DFT results

[r²SCAN] PdNi3Si4 in P2_1/m: shear modulus = 81 GPa, Young's modulus = 211 GPa
[r2SCAN+rVV10] BaY2O2 in I4/mmm, (103) surface: surface energy = 0.72 J/m2